First-principles data

Ga3 In1 La4 in R3̄m, rhombohedral, (112̄0) slab, d_slab = 13.3 Å by HSE12s (remark: doubtful: it includes the strain energy of another functional's geometry) → γ_surf 0.92 J m-2
Ca1 Hf1 Mg14 in P4/mmm, tetragonal, neutral vacancy on the Mg sublattice (site 5 of 5), 32-atom host supercell, chemical potentials taken from the elemental phases by HSE06 hybrid DFT (remark: doubtful: it includes the strain energy of another functional's geometry) → defect formation enthalpy ΔHf 1.02 eV
S1 Se1 Te2 W2 in P3m1, trigonal, neutral vacancy on the Se sublattice, 24-atom simulation cell by HSE06 hybrid DFT → calculated largest eigenvalue gap in the neighborhood of the Fermi level 0.679 eV, calculated highest occupied to lowest unoccupied eigenvalue gap 0.679 eV
Cu2 La5 Pd1 in Fmmm, orthorhombic, neutral Cu-on-Pd antisite, 32-atom host supercell, chemical potentials taken from the elemental phases by SG4 (remark: doubtful: it includes the strain energy of another functional's geometry) → defect formation enthalpy ΔHf 1.33 eV